compound & space group & system & functional & result \\
\hline
UZr₂O₆ & C2/m & - & MACE-MPA-0 (machine-learned potential) & Voigt–Reuss–Hill shear modulus 46.90 GPa; polycrystalline Young's modulus (Hill) 124.9 GPa; isotropic Poisson ratio (VRH) 0.331; speed of sound (longitudinal, polycrystalline) 5.354 km/s; transverse elastic wave velocity in the polycrystal 2.689 km/s; Debye temperature (elastic) 366.6 K \\
Cs2TaCl4I2 & I4/mmm & - & PET-MAD-S 1.6 (machine-learned potential) & Voigt–Reuss–Hill shear modulus 6.80 GPa; polycrystalline Young's modulus (Hill) 16.99 GPa; elastic constant C11 22.49 GPa; elastic constant C12 5.90 GPa; elastic constant C13 7.96 GPa; elastic constant C33 14.27 GPa \\
K2AgAuSe2 & P-6m2 & - & HSE06 & Voigt–Reuss–Hill shear modulus 15.09 GPa; polycrystalline Young's modulus (Hill) 39.11 GPa; elastic constant C11 80.79 GPa; elastic constant C12 49.88 GPa; elastic constant C13 11.04 GPa; elastic constant C33 32.59 GPa \\
BaYSe₂H & P4/mmm & on the lattice of BaYSe2F & PBEsol & Voigt–Reuss–Hill shear modulus 28.61 GPa; polycrystalline Young's modulus (Hill) 71.23 GPa; elastic constant C11 122.9 GPa; elastic constant C12 26.79 GPa; elastic constant C13 11.73 GPa \\
C₇H₄F₂Se & P2₁/m & - & r²SCAN+D3(BJ) & Voigt–Reuss–Hill shear modulus 3.00 GPa; polycrystalline Young's modulus (Hill) 8.05 GPa; isotropic Poisson ratio (VRH) 0.342 \\
SrSbO₃ & C2/m & - & SevenNet-l3i5 (machine-learned potential) & Voigt–Reuss–Hill shear modulus 42.37 GPa; polycrystalline Young's modulus (Hill) 113.8 GPa; isotropic Poisson ratio (VRH) 0.343; speed of sound (longitudinal, polycrystalline) 5.542 km/s; transverse elastic wave velocity in the polycrystal 2.707 km/s; Debye temperature (elastic) 368.9 K \\
Zn₂Pb₂SbPAs₂ & P1 & - & PET-OMAD-S (machine-learned potential) & Voigt–Reuss–Hill shear modulus 19.44 GPa; polycrystalline Young's modulus (Hill) 51.01 GPa; isotropic Poisson ratio (VRH) 0.312; speed of sound (longitudinal, polycrystalline) 3.294 km/s; transverse elastic wave velocity in the polycrystal 1.721 km/s; Debye temperature (elastic) 191.5 K \\
Sc₃AuGa₃Ge₂ & P6̄2m & - & MACE-MPA-0 (machine-learned potential) & Voigt–Reuss–Hill shear modulus 33.91 GPa; polycrystalline Young's modulus (Hill) 91.17 GPa; elastic constant C11 126.5 GPa; elastic constant C12 85.66 GPa; elastic constant C13 73.04 GPa; elastic constant C33 164.7 GPa \\